DFT results

Ir(111), with a quarter layer of O in fcc hollows (2×2), surface Ir atom (bonded to 9 Ir, and to P of the adsorbate; 1.1 Å below the adsorbate-free surface's top heavy atom) beside reacted PCl3 (split into Cl2P (on Ir and O) and Cl (on Ir)), coverage 0.98 per nm² by r2SCAN+rVV10 (remark: other products may be lower) → shortest bond length Ir-Ir 2.69 Å, longest bond length Ir-Ir 2.79 Å, bond length Ir-P (to the adsorbate) 2.23 Å